Computed values

Q: What does DFT (r2SCAN) give for ZrTl in P4/mmm?
A: The mean interband ε2 from 800 to 2500 nm is 17.

Task: estimate the DFT (r2SCAN) result for MgRhIr2 in #74.
Answer: mean interband ε2 from 800 to 2500 nm 64

Task: estimate the DFT (r2SCAN) result for Pd2Cu2AgAu2 in C2/m.
Answer: mean interband ε2 from 800 to 2500 nm 29

Q: What does DFT (r2SCAN) give for Mg2PdIn in P4/mmm?
A: The mean interband ε2 from 800 to 2500 nm is 46.

Q: What does DFT (r2SCAN) give for TaRh2Pt6 in #136?
A: The mean interband ε2 from 800 to 2500 nm is 59.

Task: estimate the DFT (r2SCAN) result for Ti3MoB4 in Pm.
Answer: mean interband ε2 from 800 to 2500 nm 28

Q: What does DFT (r2SCAN) give for BaAu4In in C2/m?
A: The mean interband ε2 from 800 to 2500 nm is 44.

Q: What does DFT (r2SCAN) give for RhGa3 in P42/mnm?
A: The mean interband ε2 from 800 to 2500 nm is 27.

Q: What does DFT (r2SCAN) give for ZrAgGa in P-62m?
A: The mean interband ε2 from 800 to 2500 nm is 33.

Q: What does DFT (r2SCAN) give for NbIrSi in #11?
A: The mean interband ε2 from 800 to 2500 nm is 28.

Q: What does DFT (r2SCAN) give for Sc2Pd in #189?
A: The mean interband ε2 from 800 to 2500 nm is 25.

Q: What does DFT (r2SCAN) give for RhCu2Au in #123?
A: The mean interband ε2 from 800 to 2500 nm is 56.